With DD-r²SCAN, we obtain for a vacancy of Hf next to a vacancy of O in monoclinic HfO2 (P21/c) (on the O site with 3 Hf neighbours at a mean 2.08 Å, net spin 1 μB at charge +1 and 0 μB at charge 0) (remark: the host also self-traps holes; such barriers missed their lab check, and real ones can be far lower) a Marcus barrier height for hole trapping at the defect with charge 0 of 0.00 eV.

Calculations on a complex of a Ga-site vacancy and As on the Ga site in As1 Ga1 (net spin 2 μB at charge +1 and 1 μB at charge 0) with DFT (r2SCAN) (remark: the same atoms are lower as another defect; the spin is unsure; depends on the cell's size; such barriers missed their lab check, and real ones can be far lower) yield a Marcus barrier for electron capture in charge state +1 of 2.47 eV, an E<sub>b</sub>,p (classical, CC diagram, q = 0 before capture) of 0.02 eV and a Marcus barrier height for hole trapping at the defect with charge 0 of 0.02 eV.

With DFT (r2SCAN), we obtain for a complex of a N-site vacancy and Si-site P in β-Si<sub>3</sub>N<sub>4</sub> (on the N site with 3 Si neighbours at a mean 1.74 Å, net spin 0 μB at charge -2 and 1 μB at charge -3) (remark: it has rearranged away from the named sites; other motions may carry the capture; such barriers missed their lab check, and real ones can be far lower) a Marcus barrier height for hole trapping at the defect with charge -3 of 0.79 eV.

Calculations on a complex of Si-site Mg and C-site B in 4H-SiC (P6<sub>3</sub>mc) (on the quasi-cubic site of C and the quasi-cubic site of Si, net spin 2 μB at charge +1 and 1 μB at charge 0, in a metastable form at charge 0) with DFT (r2SCAN) (remark: one charge is never the lowest (negative U); such barriers missed their lab check, and real ones can be far lower) yield a Marcus barrier for electron capture in charge state +1 of 0.06 eV, an E<sub>b</sub>,p (classical, CC diagram, q = 0 before capture) of 1.87 eV and a Marcus barrier height for hole trapping at the defect with charge 0 of 2.00 eV.

Calculations on a complex of substitutional In and substitutional Al in Si (net spin 0 μB at charge 0 and 1 μB at charge -1) with HISS (remark: such barriers missed their lab check, and real ones can be far lower) yield a Marcus barrier for electron capture in charge state 0 of 0.12 eV and a Marcus barrier height for hole trapping at the defect with charge -1 of 0.22 eV.